First-principles data

r²SCAN+rVV10 predicts that SiH2(NEt2)2 adsorbed on fluorinated rutile TiO2(110), with 5.2 terminal F and 5.2 bridging F per nm² (coverage 0.65 per nm², reacted: SiC8H22N2F (with F from the surface, unbound), 1 Si-H bond opened and 1 N-H bond formed) (remark: not checked against measurements; electrons probably enter the slab's conduction band, so it's sensitive to the cell and method; depends on the slab's thickness; the surface is metastable, as it has a lower form; other products may be lower) has a reactive adsorption energy from the gas (negative if exothermic) of -3.65 eV.

ωB97M-V//r²SCAN+rVV10 predicts that NF3 on the GaN(0001) surface with 3/4 ML OH and 1/4 ML H2O on the top Ga atoms (coverage 0.95 per nm², reacted: split into NOF (with O from the surface, unbound) and 2 × F (on Ga), 2 F-N bonds opened) (remark: not checked against measurements; the slab has an unscreened polarization field; the surface is metastable, as it has a lower form; other products may be lower) has a reactive adsorption energy from the gas (negative if exothermic) of -4.02 eV.